GGA-PBEsol run on interstitial N at the coincidence interface of C54 TiSi2(001) with N-terminated wurtzite AlN(000-1), area per solute 0.79 nm², commensurate at 4:9 surface cells, twist angle of 0.1°, in-plane strains of 2.5% and 1.9% in AlN, lattice axes labelled a < b < c (remark: not checked against measurements; an idealized interface, with no sites tried inside the AlN) finished: lowest segregation energy relative to an interstitial site in bulk TiSi2 (negative = favored) = -2.11 eV